DFT results

With DFT-PBEsol, we obtain for double perovskite Ba2ScNbO6 (space group Fm-3m) a VRH Poisson's ratio of 0.245, a longitudinal wave velocity of the polycrystalline aggregate of 6.905 km s⁻¹, an aggregate shear-wave velocity VS of 4.014 km s⁻¹ and a Debye temperature derived from elastic moduli of 553.0 K.
Calculations on zinc-blende GeC (space group F-43m) with PET-OMAD-S (machine-learned potential) yield a VRH Poisson's ratio of 0.186, a longitudinal wave velocity of the polycrystalline aggregate of 7.867 km s⁻¹, an aggregate shear-wave velocity VS of 4.888 km s⁻¹ and a Debye temperature derived from elastic moduli of 702.9 K.
With DFT-PBEsol, we obtain for LaYGaGe (space group Amm2) a VRH Poisson's ratio of 0.241, a longitudinal wave velocity of the polycrystalline aggregate of 4.501 km s⁻¹, an aggregate shear-wave velocity VS of 2.628 km s⁻¹ and a Debye temperature derived from elastic moduli of 298.8 K.
Calculations on CsCl-type PdIn with DFT-PBEsol yield a VRH Poisson's ratio of 0.387, a longitudinal wave velocity of the polycrystalline aggregate of 4.118 km s⁻¹, an aggregate shear-wave velocity VS of 1.767 km s⁻¹ and a Debye temperature derived from elastic moduli of 230.6 K.